amorphous SiO2 with 4.1 OH per nm², reaction O-H* + Hf(NO3)4 → O-Hf(NO3)3* + HNO3 at a full inhibitor layer of (dimethylamino)trimethylsilane (bound by SiMe3(NMe2) + H* → SiC3H9* + C2H7N; 2.8 per nm²), less one molecule per cell,, 1.45 nm² cell, gas at 10 Pa
functional: transition-state theory on optB88-vdW//r2SCAN+rVV10
remark: not checked against measurements; one patch of a glass that a learned potential made; the slab has a lower form; with estimated vibrations
log10 of the net rate per site in s⁻¹ at 150 °C, ignoring competing reactions: 2.8
log10 of the net rate per site in s⁻¹ at 250 °C, ignoring competing reactions: 2.8
log10 of the net rate per site in s⁻¹ at 350 °C, ignoring competing reactions: 2.7